## cubic MgNbMn4 [F-43m, no. 216]
r2SCAN results
G: 73.5 GPa
Young modulus: 158 GPa
negative ratio of transverse to axial strain: 0.08
theoretical density: 6.42 g/cm^3
bulk modulus −V(∂P/∂V): 62.3 GPa
universal elastic anisotropy (A_U): 0.06

## monoclinic Sc3Hf2NbN6 [C2/m, no. 12]
r2SCAN results
G: 176 GPa
Young modulus: 429 GPa
negative ratio of transverse to axial strain: 0.21
theoretical density: 8.20 g/cm^3
bulk modulus −V(∂P/∂V): 251 GPa
universal elastic anisotropy (A_U): 0.07